Simulation summary

crystal & system & method & remark & nuclear quadrupole coupling constant C_Q of ¹⁷O [MHz] & electric field gradient asymmetry parameter \\
\hline
amorphous InGaZnO$_4$ (a-InGaZnO$_4$) & O atom (neighbours Ga at 1.83 Å (which has 4 O), Zn at 1.93 Å (3 O), Zn at 2.01 Å (4 O); 3.04 Å from the defect) at interstitial H (charge -1; as H on metal; nearest metals Zn at 1.7 Å, Zn at 1.7 Å, Ga at 2.8 Å, Zn at 3.4 Å and Ga at 3.5 Å) & r²SCAN & such values missed their lab check; a learned potential made the glass; usually not the lowest form at this charge; includes a lasting rearrangement of the glass & 4.79 & 0.63 \\